Computed values

When MoPtS₂Te₂ (space group P3m1, no. 156) is calculated with r2SCAN+SOC, the calculated Eg is 0.0 eV.

We ran PET-OMat-S (machine-learned potential) on Co₃Ga₂Ge₂ (space group Immm, no. 71) and found that its lowest ω_opt(Γ) (< 0 if imaginary) is 93.47 1/cm.

When NbPd₄ (space group I4/m, no. 87) (-1.5% biaxial strain in the (001) plane) is calculated with PBEsol+DMFT, the maximum PM-phase persistent d-shell moment is 0.178 μ_B, the largest instantaneous d-shell magnetic moment is 1.754 μ_B and the mass enhancement m*/m is 1.107.

When TiTaPtAl5 (space group P4/mmm) is calculated with SevenNet-l3i5 (machine-learned potential), the lowest ω_opt(Γ) (< 0 if imaginary) is -137.5 1/cm.

When Ti₂PSe₂ (space group C2/m, no. 12) is calculated with PBEsol, the calculated Eg is 0.0 eV.

When Sr₂Rh₃Al (space group R3̄m, no. 166) (on the lattice of Ca2Rh3Al) is calculated with LAK, the D(E) averaged from about 0.2 eV below to about 0.2 eV above EF is 0.355 states/eV per atom.

When LaBiO2S (space group P21/m) is calculated with DD-r2SCANH+SOC, the calculated Eg is 3.6 eV.

When Y₂O₂BrI (space group P4mm, no. 99) (+4.5% shear strain between [110] and [001]) is calculated with HSE06+D3 (remark: without LO-TO splitting), the top zone-centre optical mode is 537 1/cm.

When Be₃ZnSe₄ (space group P4̄3m, no. 215) (at 7.5 GPa) is calculated with vdW-DF3-opt1, the lowest ω_opt(Γ) (< 0 if imaginary) is 93.85 1/cm.

We ran PBEsol on Na₂ZnO₂ (space group R3̄m, no. 166) (on the lattice of Na2NiO2) (remark: without LO-TO splitting) and found that its top zone-centre optical mode is 436 1/cm.

When BeZnSi₂As₄ (space group I4̄2m, no. 121) is calculated with r2SCAN, the ΔHf is -0.3 eV/atom.

We ran MS-PBEl on KSnFI2 (space group P21/m) (remark: doubtful: it includes the strain energy of another functional's geometry) and found that its ΔHf is -1.4 eV/atom.

When YGa₄N₅ (space group I4/m, no. 87) is calculated with OFR2, the directionally averaged hole effective mass (harmonic mean) is 0.416 m_e.

When GeSi₂ (space group P3̄m1, no. 164) (+1% biaxial strain in the (0001) plane, other dimensions held) is calculated with WC, the total energy per atom referenced to zero strain is 2.767 meV atom⁻¹ and the avg. in-plane stress (+ = tension) is 2.099 GPa.

When LaAlSi (space group I4₁md, no. 109) is calculated with PBEsol, the VRH shear modulus G is 59.06 GPa, the Young's modulus E in the Hill approximation is 144.0 GPa, the elastic constant C11 is 128.5 GPa, the elastic constant C12 is 58.03 GPa, the elastic constant C13 is 53.82 GPa and the elastic constant C33 is 188.1 GPa.

We ran r2SCAN on CaHgI₂ (space group R3̄m, no. 166) (+4.5% biaxial strain in the (11-20) plane, other dimensions held) and found that its lowest ω_opt(Γ) (< 0 if imaginary) is 10.32 1/cm, its orientationally averaged electronic relative permittivity εr,∞ is 3.272 and its long-wavelength index of refraction (isotropic average) is 1.809.

When Y₂IrSi (space group Amm2, no. 38) (+2% uniaxial strain along [001]) is calculated with r2SCAN, the lowest ω_opt(Γ) (< 0 if imaginary) is 93.18 1/cm.

When Hf₄PdPt₃Ge₄ (space group P4̄3m, no. 215) (on the lattice of Ti4PdPt3Ge4) is calculated with HSE06 (remark: without LO-TO splitting), the top zone-centre optical mode is 260 1/cm.

When Ba₂Sr₇CaMg₂ (space group I4mm, no. 107) is calculated with MACE-MPA-0 (machine-learned potential), the V/N is 49 Å3/atom.

We ran BEEF-vdW on InAlAsSb (space group Pmm2, no. 25) (+1.2% uniaxial strain along [010]) and found that its total energy per atom referenced to zero strain is 0.942 meV atom⁻¹ and its σ (uniaxial, tension positive) is 0.816 GPa.

We ran r2SCAN on CdS (cadmium sulphide) (space group R3m, no. 160) and found that its lowest ω_opt(Γ) (< 0 if imaginary) is 38.56 1/cm, its orientationally averaged electronic relative permittivity εr,∞ is 5.433 and its long-wavelength index of refraction (isotropic average) is 2.331. As measured, CdS (P63mc) has an electronic permittivity of 5.32 and a refractive index of 2.6 (single crystal, at luminescence light).

When Fe₄Ni₅ (space group I4/mmm, no. 139) is calculated with PBEsol (remark: without LO-TO splitting), the top zone-centre optical mode is 284 1/cm.

We ran r2SCAN on In₄AlN₅ (space group R3m, no. 160) (-3% uniaxial strain along [1-100]) (remark: without LO-TO splitting) and found that its top zone-centre optical mode is 768 1/cm.

When B₂CSe (space group I4̄2d, no. 122) (at 5 GPa) is calculated with PBEsol (remark: doubtful), the static dielectric constant κ is 10.